First-principles data

At the r2SCAN meta-GGA level, a Ga atom (bonded to 5 O; to 4 O without the defect; 3.84 Å from the defect) at interstitial H (charge -1; as H on metal; nearest metals Ga at 1.6 Å, Ga at 1.9 Å, Ga at 2.6 Å, Zn at 2.7 Å and Zn at 3.2 Å) in amorphous gallium zinc oxide with an atomic Ga:Zn ratio of 2:1 (remark: such values missed their lab check; a learned potential made the glass; usually not the lowest form at this charge) shows a quadrupole coupling C_Q of ⁷¹Ga of -10.6 MHz and a field-gradient asymmetry η of 0.87. According to rev-vdW-DF2, the reaction C2H5* → C2H4* + H* on Mo(111) has a C-H distance in the transition state (breaking bond) of 1.57 Å, a magnitude of the transition state's imaginary frequency (rigid slab) of 893 cm-1, a net Bader charge on the adsorbate in the transition state of -0.62 e and a zero-point correction to the forward barrier of -0.11 eV. According to DFT-LDA, polar orthorhombic Hf0.5Zr0.5O2 (space group 29) with cation-site La at 6.25% and compensating O vacancies on 1.56% of the O sublattice ((111) layer biaxially strained by -1%, one Hf15Zr15La2O63 quasirandom cell, no configurational averaging) (remark: not checked against measurements) has a theoretical band gap (counting any defect levels) of 3.45 eV. According to r2SCAN meta-GGA, an In atom (bonded to 6 O; 3.11 Å from the defect) at interstitial H (charge +1; as a hydroxyl; nearest metals Zn at 2.4 Å, Zn at 2.5 Å, In at 2.8 Å, Ga at 3.0 Å and In at 3.1 Å) in amorphous 2:1:2 indium-gallium-zinc oxide (remark: such values missed their lab check, which had only other elements; a learned potential made the glass) has a quadrupole coupling C_Q of ¹¹⁵In of 96 MHz and a field-gradient asymmetry η of 0.58. According to HSE06 hybrid DFT, a nitrogen-on-oxygen antisite defect in sinoite (Si2N2O) (charge 0, spin 1/2, about Cs symmetry, nucleus: O with 2 Si at 1.62 Å, 5.19 Å from the atom with the most spin, mean of 2 alike) has an isotropic ¹⁷O hyperfine coupling a of -2.44 MHz, an axial ¹⁷O hyperfine coupling b (A∥ = a + 2b) of -0.41 MHz, a quadrupole coupling eQVzz/h of ¹⁷O of -5.31 MHz, a field-gradient asymmetry η of 0.07, a net spin on the atom (in its Voronoi cell) of 0.002 electrons and a net p spin on the atom (in its PAW sphere) of 0.002 electrons. According to optB88-vdW on rev-vdW-DF2 geometries, an ordered monolayer of the thiol C4H10S (R-SH → RS* + H*, R = butyl, H* on a surface anion) on adsorbate-free Cu2O(111) (remark: this kind of calculation missed its lab check; a non-stoichiometric surface may be more stable; at one density or more, the molecules pull a cation off the surface, and may etch it; at one density or more, includes a rearrangement of the surface) has a packing density with the lowest energy per molecule (out of 3.23 and 4.84) of 3.23 molecules/nm². At the a collision-limit estimate on ωB97M-V//PBE0-D3(BJ) level, the gas-phase reaction GeCl3(OtBu) → GeCl2(OtBu) + Cl (remark: not checked against measurements) shows a log10 of an upper bound on the high-pressure rate constant in s⁻¹ (200 °C) of -24.1, a log10 of an upper bound on the high-pressure rate constant in s⁻¹ (300 °C) of -16.9 and a log10 of an upper bound on the high-pressure rate constant in s⁻¹ (400 °C) of -11.9. At the r²SCAN-D4/SMD//B3LYP-D4 level, the breaking of the Si-N bond of the SiN_x model cluster Si(NH2)F2-N(SiH3)2 by the HF/H3O⁺ pair in water (associative route in 1 M pre-associated etchant with 3 extra explicit solvent waters, an alternative to the lowest-lying route located) (remark: this method missed its lab check; ωB97M-V's Si-N barriers are far below those from measured etch rates) shows a Gibbs energy barrier at 25 °C (largest rise from the reactants or any minimum reached first) of 30.2 kJ/mol. At the scalar-relativistic ωB97M-V level, an isolated neutral Zn–Cd atom pair (lowest electronic state found, classical scattering, repulsive part of the potential, vs. center-of-mass energy) (remark: not checked against measurements) shows a momentum-transfer cross section (at 100 eV) of 4.46 Å², a momentum-transfer cross section (at 300 eV) of 2.82 Å², a momentum-transfer cross section (at 1000 eV) of 1.51 Å² and a momentum-transfer cross section (at 3000 eV) of 0.808 Å². According to r2SCAN meta-GGA, the Σ9 (111)/(-1-15)[1-10] asymmetric tilt grain boundary in CsCl-type RhAl has a radius of the largest interstitial hole, to the nearest nucleus of 2.11 Å. At the vdW-DF2 level, GeH4 on unpassivated NiAl(110) (molecularly adsorbed at 1.08 per nm²) (remark: the same calculation in r2SCAN+rVV10 missed its lab check; at best metastable, as a reacted form is lower in r2SCAN+rVV10) shows an adsorption energy (negative if bound) of -0.18 eV. According to transition-state theory on RPBE with PBEsol's prefactor, a lone rhodium adatom at an A step on Rh(111) whose edge has indium in every second site (remark: the same calculation in r2SCAN+rVV10 missed its lab check on barriers; the added element's arrangement is assumed) has a rate per path of descending the step by a hop (25 °C) of 0.043 s⁻¹, a rate per path of descending the step by a hop (100 °C) of 23 s⁻¹, a rate per path of descending the step by a hop (250 °C) of 31000 s⁻¹ and a rate per path of descending the step by a hop (400 °C) of 1.7e+06 s⁻¹. According to r2SCAN meta-GGA, F-doped amorphous In-Zn-O (one F_O, In:Zn = 1:3) (charge -1, as a fluoride ion, with two electrons trapped near it, with F bonded to Zn at 2.05 Å, In at 2.18 Å, Zn at 2.28 Å, Zn at 2.32 Å) (remark: a learned potential made the glass; in a larger cell the conduction band may take its electrons) has a highest harmonic wavenumber of the defect's atoms, with the host held of 342 cm-1 and a Bader charge of that F of -0.80 e. According to rev-vdW-DF2, solid Zn4(OtBu)4(Et)4 (disordered molecular crystal modeled as ordered, space group P-1, 2 formula units in the primitive cell) has a mean Zn-C bond length of 1.977 Å, a mean Zn-O bond length of 2.099 Å, a shortest intermolecular H-H contact of 2.19 Å, a shortest intermolecular C-H contact of 2.79 Å and a shortest intermolecular C-C contact of 3.47 Å. At the RPBE//rev-vdW-DF2 level, the reaction SiCH2CHCH2* → CH2CHCH2* + Si* on Ni-terminated δ-Ni2Si(100) (axes b < a < c) shows an activation barrier from the adsorbed reactant of 1.12 eV. According to scalar-relativistic r²SCAN, an isolated neutral C–Lu atom pair (lowest-lying state found, rV(r)/(Z_1Z_2) in atomic units) (remark: not checked against measurements) has a screening function (0.2 Å apart) of 0.224, a screening function (0.25 Å apart) of 0.170, a screening function (0.3 Å apart) of 0.132, a screening function (0.35 Å apart) of 0.104, a screening function (0.4 Å apart) of 0.0823 and a screening function (0.45 Å apart) of 0.0655.